[PBEsol ΔSCF on r2SCAN+rVV10 geometries] bare NiAl(110), surface Al atom (bonded to 6 Ni and 4 Al, and to O of the adsorbate; 0.1 Å above the adsorbate-free surface's top heavy atom; one of 2 alike) beside intact adsorbed W(CO)6, coverage 1.08 per nm² (remark: its lab check passed, but had no case like this; its calibration, in a metal, may not carry over; at best metastable, as a reacted form is lower): aluminum 2p3/2 electron binding energy below the Fermi level after calibration against a single experimental peak = 72.99 eV
[PBEsol ΔSCF on r2SCAN+rVV10 geometries] bare α-Al2O3(0001), surface Al atom (bonded to 5 O; 1.4 Å below the adsorbate-free surface's top heavy atom) beside reacted Ta(NMe2)5 (split into C8H24N4Ta (on Al and O) and C2H6N (on Al)), coverage 0.73 per nm² (remark: its lab check passed, but had no case like this; its calibration, in a metal, may not carry over; other products may be lower): Al 2p3/2 XPS binding energy referred to the vacuum level of the surface before adsorption and calibrated to a single measured peak = 78.41 eV
[RPBE ΔSCF on r2SCAN+rVV10 geometries] clean (110)-oriented RuAl surface, surface Al atom (bonded to 6 Ru and 2 Al, and to O of the adsorbate; 0.1 Å above the adsorbate-free surface's top heavy atom) beside intact adsorbed hexafluoroacetylacetone (enol), coverage 1.00 per nm² (remark: its lab check passed, but had no case like this; its calibration, in a metal, may not carry over): aluminum 2p3/2 electron binding energy below the Fermi level after calibration against a single experimental peak = 72.42 eV
[PBEsol ΔSCF on r2SCAN+rVV10 geometries] α-cristobalite SiO2(101) with 4.9 Q³ silanols/nm², Al atom (bonded to F and 2 C, and to O of the surface) of intact adsorbed AlMe2F, coverage 0.61 per nm² (remark: its lab check passed, but had no case like this; its calibration, in a metal, may not carry over): Al 2p3/2 XPS binding energy referred to the vacuum level of the surface before adsorption and calibrated to a single measured peak = 79.19 eV
[r2SCAN ΔSCF on r2SCAN+rVV10 geometries] clean (10-10)-oriented AlN surface, surface Al atom (bonded to 4 N, and to Al of the adsorbate; 1.1 Å below the adsorbate-free surface's top heavy atom) beside reacted AlCl3 (split into AlCl2 (on Al and N) and Cl (on Al)), coverage 1.08 per nm² (remark: its lab check passed, but had no case like this; its calibration, in a metal, may not carry over; other products may be lower): Al 2p3/2 XPS binding energy referred to the vacuum level of the surface before adsorption and calibrated to a single measured peak = 77.83 eV